Computed values

HfN in Fm-3m, randomly placed C atoms on N sites, 12.0 defects per 100 lattice sites, i.e. 24% of the N sublattice, static lattice, directionally averaged by PBEsol + Kubo-Greenwood (remark: not checked against measurements) => residual resistivity 7.0 μΩ cm, residual resistivity per defect concentration 0.58 μΩ cm per % of sites
TiAl in P4/mmm, randomly placed Ti vacancies, 5.9 defects per 100 lattice sites, i.e. 12% of the Ti sublattice, static lattice, directionally averaged by LDA + Kubo-Greenwood on PBEsol geometries (remark: not checked against measurements; a cell changed shape, which a film might not allow) => residual resistivity 86.9 μΩ cm, residual resistivity per defect concentration 15 μΩ cm per % of sites
Al3Sc in Pm-3m, randomly placed Sc atoms on Al sites, 2.9 defects per 100 lattice sites, i.e. 4% of the Al sublattice, static lattice, directionally averaged by LDA + Kubo-Greenwood on PBEsol geometries (remark: not checked against measurements) => residual resistivity 41.2 μΩ cm, residual resistivity per defect concentration 14 μΩ cm per % of sites
Ta in Im-3m, randomly placed P atoms on Ta sites, N_defects/N_sites = 12.0/100, static ions, directional average by r2SCAN + Kubo-Greenwood on PBEsol geometries (remark: not checked against measurements; the lattice partly rebuilt itself on relaxing) => residual resistivity 95.0 μΩ cm, residual resistivity per defect concentration 7.9 μΩ cm per % of sites
Pd2Si in P-62m, randomly placed Pd atoms on Si sites, 12.2 defects per 100 lattice sites, i.e. 37% of the Si sublattice, static lattice, directionally averaged by PBEsol + Kubo-Greenwood (remark: not checked against measurements; part may come from the host's own distortion; the lattice partly rebuilt itself on relaxing; a cell changed shape, which a film might not allow) => residual resistivity 80.7 μΩ cm, residual resistivity per defect concentration 6.6 μΩ cm per % of sites
CuAl in C2/m, randomly placed Al vacancies, 3.0 defects per 100 lattice sites, i.e. 6% of the Al sublattice, static lattice, directionally averaged by LDA + Kubo-Greenwood on PBEsol geometries (remark: not checked against measurements) => residual resistivity 22.4 μΩ cm, residual resistivity per defect concentration 7.5 μΩ cm per % of sites
Pd2Al3 in P-3m1, randomly placed Al atoms on Pd sites, 6.0 per 100 lattice sites, or 15% of the Pd sites, atoms at rest, averaged over directions by LDA + Kubo-Greenwood on PBEsol geometries (remark: not checked against measurements) => residual resistivity 45.9 μΩ cm, residual resistivity per defect concentration 7.6 μΩ cm per % of sites
CoSi2 in Fm-3m, randomly placed P atoms on Si sites, 12.1 defects per 100 lattice sites, i.e. 18% of the Si sublattice, static lattice, directionally averaged by PBEsol + Kubo-Greenwood (remark: not checked against measurements; the extrapolation to zero broadening is over 20% unsure) => residual resistivity 10.3 μΩ cm, residual resistivity per defect concentration 0.85 μΩ cm per % of sites
Ti in P6_3/mmc, randomly placed interstitial O atoms, N_defects/N_sites = 12.0/100, static ions, directional average by r2SCAN + Kubo-Greenwood on PBEsol geometries (remark: not checked against measurements) => residual resistivity 104 μΩ cm, residual resistivity per defect concentration 8.7 μΩ cm per % of sites
TiC in Fm-3m, randomly placed H atoms on C sites, 12.0 defects per 100 lattice sites, i.e. 24% of the C sublattice, static lattice, directionally averaged by LDA + Kubo-Greenwood on PBEsol geometries (remark: not checked against measurements) => residual resistivity 202 μΩ cm, residual resistivity per defect concentration 17 μΩ cm per % of sites
Al5W in P6322, randomly placed Al vacancies, 6.2 per 100 lattice sites, or 8% of the Al sites, atoms at rest, averaged over directions by r2SCAN + Kubo-Greenwood on PBEsol geometries (remark: not checked against measurements; many defects may have changed form on relaxing) => residual resistivity 144 μΩ cm, residual resistivity per defect concentration 23 μΩ cm per % of sites
amorphous Al4Ca, melt-quenched, atoms at rest by LDA + Kubo-Greenwood on PBEsol geometries (remark: the same calculation in r2SCAN missed its lab check on glasses; a learned potential made the glass) => residual resistivity 92.5 μΩ cm
Al3Nb in I4/mmm, antisite disorder, D022 structure, long-range order parameter 0.75, where 1 is ordered and 0 random, atoms at rest, averaged over directions by PBEsol + Kubo-Greenwood (remark: not checked against measurements; may be somewhat high, as the method gives the perfect crystal a resistivity too; the host has few or slow carriers, so it may be off severalfold) => residual resistivity 232 μΩ cm
NiAl in Pm-3m, randomly placed interstitial N atoms, 6.1 per 100 lattice sites, atoms at rest, averaged over directions by PBEsol + Kubo-Greenwood (remark: not checked against measurements) => residual resistivity 84.2 μΩ cm, residual resistivity per defect concentration 14 μΩ cm per % of sites
WSi2 in I4/mmm, randomly placed interstitial C atoms, 5.8 per 100 lattice sites, atoms at rest, averaged over directions by PBEsol + Kubo-Greenwood (remark: not checked against measurements; the true value may be far higher, owing to localization; the host has few or slow carriers, so it may be off severalfold; the interstitials may not be on their most stable site; another site could change it twofold or more) => residual resistivity 265 μΩ cm, residual resistivity per defect concentration 46 μΩ cm per % of sites
NiSi2 in Fm-3m, randomly placed Ni vacancies, 5.8 defects per 100 lattice sites, i.e. 17% of the Ni sublattice, static lattice, directionally averaged by LDA + Kubo-Greenwood on PBEsol geometries (remark: not checked against measurements) => residual resistivity 45.8 μΩ cm, residual resistivity per defect concentration 7.9 μΩ cm per % of sites